(0001) face of beta-Si3N4 bearing 6.0 NH2 and 6.0 NH species per square nanometre, C atom (in C5H13O2Si; bonded to 3 H and O; 3.2 Å above the adsorbate-free surface's top heavy atom) of the adsorbed product of the step N-H* + Si(nPr)(OMe)3 → N-Si(nPr)(OMe)2* + MeOH, 0.67 nm⁻² coverage / HSE06 ΔSCF on r2SCAN+rVV10 geometries (remark: not checked against measurements; the product may have lower forms) / core-level C 1s binding-energy shift (relative to C bonded to 3 H and O in gaseous Si(nPr)(OMe)3, a mean over 3 such atoms): -0.98 eV
clean (-111) face of HfO2 in the monoclinic phase, C atom (in C4H12NSi; bonded to 2 H, N and C; one of 2 alike) of the adsorbed product of the step SiH2(NEt2)2 → SiH2(NEt2)* + NEt2*, 0.76 nm⁻² coverage / HSE06 ΔSCF on r2SCAN+rVV10 geometries (remark: not checked against measurements; the product may have lower forms) / core-level C 1s binding-energy shift (relative to C bonded to 2 H, N and C in gaseous SiH2(NEt2)2): 0.08 eV
alpha-Al2O3 in R-3c, C on Al's site next to Zr on Al's site, charge +2, atom: C with 3 O at 1.30 Å, part of the defect / PBEsol ΔSCF on r2SCAN geometries (remark: such values missed their lab check; less sure, as charge may have moved towards the hole) / core-level C 1s binding-energy shift (relative to C on Al's site at charge +1): 0.32 eV
bare, distorted (100) surface of cubic TaN, C atom (bonded to 3 H and Pt, and to Ta of the surface) of intact adsorbed Pt(MeCp)Me3, 0.65 nm⁻² coverage / RPBE ΔSCF on r2SCAN+rVV10 geometries (remark: not checked against measurements; the thin slab distorts; the surface is metastable, as it has a lower form; partly dissociated, with a bond stretched by over 18%; the slab is probably too thin, so it may be 0.4 eV off) / core-level C 1s binding-energy shift (relative to C bonded to 3 H and Pt in gaseous Pt(MeCp)Me3, after adding the adsorbate-free surface's work function): -2.03 eV
α-cristobalite SiO2(101) with 4.9 Q³ silanols/nm², C atom (in C2H6AlO; bonded to 3 H and Al) of the adsorbed product of the step O-AlMe2* + N2O → O-AlMe(OMe)* + N2 (earlier: AlMe3 monomer binds at O-H and loses Me as CH4), 0.61 nm⁻² coverage / PBEsol ΔSCF on r2SCAN+rVV10 geometries (remark: not checked against measurements; the product may have lower forms) / core-level C 1s binding-energy shift (relative to C bonded to 3 H and Al in gaseous AlMe3): -0.36 eV
p(2×2) asymmetric-dimer reconstruction of clean Si(100), C atom (bonded to 3 H and Si; one of 3 alike) of intact adsorbed SiMe3(OMe), 0.85 nm⁻² coverage / r2SCAN ΔSCF on r2SCAN+rVV10 geometries (remark: not checked against measurements; at best metastable, as a reacted form is lower) / core-level C 1s binding-energy shift (relative to C bonded to 3 H and Si in gaseous SiMe3(OMe)): -0.16 eV
adsorbate-free Rh(111), C atom (bonded to H and 2 C, and to Rh of the surface; one of 6 alike) of intact adsorbed CoCp2, 1.01 nm⁻² coverage / RPBE ΔSCF on r2SCAN+rVV10 geometries (remark: not checked against measurements; partly dissociated, with a bond stretched by over 18%; includes a rearrangement of the slab) / core-level C 1s binding-energy shift (relative to C bonded to 4 H in gaseous CH4, after adding the adsorbate-free surface's work function): -1.64 eV
clean (-111) face of ZrO2 in the monoclinic phase, C atom (in C4H9O; bonded to 3 H and C; one of 3 alike) of reacted tBuOH (split into C4H9O (on Zr) and H (on O)), 0.75 nm⁻² coverage / r2SCAN ΔSCF on r2SCAN+rVV10 geometries (remark: not checked against measurements; other products may be lower) / core-level C 1s binding-energy shift (relative to C bonded to 3 H and C in gaseous tBuOH): -0.84 eV / initial-state part of the C 1s shift (relative to C bonded to 3 H and C in gaseous tBuOH): 0.24 eV / final-state (screening) part of the C 1s shift (relative to C bonded to 3 H and C in gaseous tBuOH): -1.08 eV